{"compound": "PtAg3(311) slab", "space_group": "Pm-3m", "system": "6.0 Å thick", "method": "HSE06 hybrid DFT", "density of states N(E) averaged over approximately EF ± 0.2 eV [states/eV per atom]": 0.240}
{"compound": "LaTiIr2Ga(100) slab", "space_group": "I-4m2", "system": "6.1 Å thick", "method": "optB88-vdW", "density of states N(E) averaged over approximately EF ± 0.2 eV [states/eV per atom]": 0.675}
{"compound": "La2PtPd", "space_group": "R-3m", "method": "r2SCAN+SOC", "density of states N(E) averaged over approximately EF ± 0.2 eV [states/eV per atom]": 0.503, "mean Fermi speed [10⁵ m/s]": 4.691}
{"compound": "RhZn2Ga", "space_group": "P63/mmc", "method": "HSE06 hybrid DFT", "density of states N(E) averaged over approximately EF ± 0.2 eV [states/eV per atom]": 0.369}
{"compound": "MgAuAg3(110) slab", "space_group": "Cmcm", "system": "7.9 Å thick", "method": "MS-PBEl", "density of states N(E) averaged over approximately EF ± 0.2 eV [states/eV per atom]": 0.294}
{"compound": "LaNiIn", "space_group": "P-62m", "system": "(10-10) surface, 12.8 Å film", "method": "DFT (PBEsol)", "density of states N(E) averaged over approximately EF ± 0.2 eV [states/eV per atom]": 0.855}
{"compound": "CaBi(10-10) slab", "space_group": "P63/mmc", "system": "4.2 Å thick", "method": "r2SCAN+SOC", "remark": "doubtful", "density of states N(E) averaged over approximately EF ± 0.2 eV [states/eV per atom]": 0.317}
{"compound": "RuGeSi(001) slab", "space_group": "P4/nmm", "system": "5.4 Å thick", "method": "HSE06 hybrid DFT", "density of states N(E) averaged over approximately EF ± 0.2 eV [states/eV per atom]": 0.432}